DFT results

bare Mo(110), reaction Mo(PhEt)2 → C16H19Mo* + H* (by C-H scission; Mo(PhEt)2 = bis(ethylbenzene)molybdenum) at a full inhibitor layer of trimethoxy(propyl)silane (bound by Si(nPr)(OMe)3 → SiC5H13O2* + CH2O* + ½ H2; 2.0 per nm²), 1.54 nm² cell, gas at 10 Pa by transition-state theory on r2SCAN+rVV10 (remark: not checked against measurements; an unconfirmed saddle; with estimated vibrations) -> Arrhenius activation energy of the reaction from the adsorbed state (250 °C) 0.91 eV, log10 of the prefactor of the reaction from the adsorbed state in s⁻¹ (250 °C) 12.5, log10 of the rate constant of the reaction from the adsorbed state in s⁻¹ (250 °C) 3.6, log10 of the reverse rate constant in s⁻¹ (250 °C) 1.7, log10 of the reaction probability per collision (250 °C) -7.7